{"compound": "C54 titanium disilicide", "system": "(100) surface plane, 5.9-Å-thick slab", "method": "PBEsol", "surface formation energy [J/m²]": 2.37}
{"compound": "MnP-type tungsten monophosphide", "system": "(100) surface plane, 8.6-Å-thick slab", "method": "PBE", "surface formation energy [J/m²]": 2.21}
{"compound": "CoRhAl2", "space_group": "P4/mmm", "system": "(110) surface plane, 4.2-Å-thick slab", "method": "PBE", "surface formation energy [J/m²]": 2.07}
{"compound": "α-tungsten monoboride", "system": "(110) surface plane, 6.7-Å-thick slab", "method": "PBE", "surface formation energy [J/m²]": 2.30}